The (0001) facet of Al2Cd2C (space group R-3m, no. 166) was studied in DFT (r2SCAN), where its work function φ equals 4.2 eV.

Within the study of a defect (r2SCAN, along one configuration coordinate), the point defect Li_Zn in V5TaAl4Ga3Zn10CuN24 (space group P1, no. 1) is found to have a width of the acceptor-related luminescence band at room temperature of 0.28 eV and a defect electron-phonon coupling strength (Huang-Rhys S) of 2.8.

Within QSGW with the vertex, ordered CsSbTe0.5S1.5 (space group P-1, no. 2) is found to have a fundamental gap from vertex-corrected quasiparticle self-consistent GW of 2.63 eV and a minimum vertical gap Eg,dir at the vertex-corrected QSGW level of 2.67 eV.

Within r2SCAN+D3, NbAsO4 (space group P21/c) is found to have a crystallographic density Dx of 4.81 g/cc and a decomposition energy ΔEd (compound minus competing phases) of 0 meV/atom.

Within DFT (r2SCAN), Zr28Ti8CoIn8Pb8C20Bi3 (space group Cm) is found to have a volume per atom of 18 Å3/atom.

Within a learned potential, on slabs that it relaxed and DFT didn't, NaSi4As5 (space group P21/m, no. 11) is found to have a weighted surface energy ⟨γ⟩ from the Wulff construction (slabs optimised with an ML potential, not with DFT) of 0.29 J/m^2, a percentage area of the dominant form in the equilibrium habit, from slabs optimised with a machine-learned interatomic potential and not DFT of 47 %, a Wulff shape flatness (MLIP-relaxed slabs, no DFT relaxation) of 2.14, a Wulff shape elongation (MLIP-relaxed slabs, no DFT relaxation) of 2.48 and a Wulff shape sphericity (MLIP-relaxed slabs, no DFT relaxation) of 0.67.

Within DFT (r2SCAN), VCrN2 (space group P-6m2, no. 187) is found to have a ΔEf of -0.9 eV atom⁻¹.

A neutral S vacancy in Al2AsS (space group P-3m1) was studied in hybrid DFT (HSE06), where its total magnetic moment change ΔM upon vacancy formation equals 0.00 Bohr magnetons.

Within DFT (r2SCAN), RhIn2Ni4SbO12 (space group R3, no. 146) is found to have a volume per atom of 11 Å3/atom.

Within r2SCAN+rVV10, the (001) facet of Ga2CaSr2S5F2 (space group I-4m2, no. 119) is found to have a surface energy of 0.2 J/m^2.

Within DFT (r2SCAN), GaZnLuO4 (space group P2/m, no. 10) is found to have a volume per atom of 12 Å3/atom.

InZn4AsSe4 (space group R3m, no. 160) was studied in r2SCAN+rVV10, where its total magnetic moment per atom equals 0.0 Bohr magnetons per atom.